Calculations on YAu2Al2 (P4/nmm) with r²SCAN yield a plasma frequency of 5.53 eV, a square root of the mean-square Fermi velocity of 7.47 ×10⁵ m/s, a figure of merit ρ0λ of 12.6 ×10⁻¹⁶ Ω m², a plasma frequency along the direction where it is lowest of 4.59 eV, a plasma frequency along the direction where it is highest of 5.94 eV and a ρλ product along the best axis of 10.9 ×10⁻¹⁶ Ω m².
Calculations on WFe4Ir (F-43m) with r²SCAN yield a reflectivity (450 nm) of 58 %, a reflectivity (550 nm) of 65 %, a reflectivity (633 nm) of 63 % and a reflectivity (650 nm) of 63 %.
With r²SCAN, we obtain for Y5In2Bi (I4/mcm) an interstitial electron count per f.u. of 0.29.
With r2SCAN+rVV10, we obtain for Sr2CuGa (R3m) (remark: metallic, and in good metals electrons carry most of the heat) an electronic part of the thermal conductivity (WF law, r2SCAN, 300 K) of 16 W/m·K, a bulk/shear modulus ratio of 2.20, a longitudinal elastic wave velocity (vl) of 3.03 km s⁻¹, a vt of 1.61 km s⁻¹, an average sound velocity of 1.80 km s⁻¹, a ΘD of 167 K and a κ_min of 0.34 W/m·K.